Computed values

(CH₃)₂NNH₂ on Ru(0001) in the presence of preadsorbed EtCp (1.9 ligands/nm²), 1.59 nm² surface supercell by rev-vdW-DF2 (remark: this method missed its lab check on clean surfaces; the clean surface's cell may differ in width) → adsorption energy difference from the bare surface (positive if weaker) 0.67 eV
Al(N(CH3)3) adsorbed on Rh(111) precovered with 9.9 AlCl per nm², 1.01 nm² cell by RPBE//rev-vdW-DF2 (remark: the same calculation in rev-vdW-DF2 missed its lab check on clean surfaces; an adsorbed state may be short-lived; it binds differently on the clean surface) → adsorption energy difference from the bare surface (positive if weaker) 2.70 eV
Al(CH$_3$)$_3$ adsorbed on the Mo(110) surface precovered with 10.7 × 10^14 F atoms/cm², 1.12 nm² cell by rev-vdW-DF2 (remark: this method missed its lab check on clean surfaces; the layer rearranges into a higher form than its reference, and a lower one may exist; an adsorbed state may be short-lived; the layer has a lower arrangement that the search missed) → adsorption energy difference from the bare surface (positive if weaker) 0.28 eV